Calculated properties

Within r2SCAN+rVV10 with HSE06 band edges, the antifluorite Mg₂Si(111)/cubic C(111) interface is found to have a conduction band lineup (film measured from the substrate) of -3.91 eV.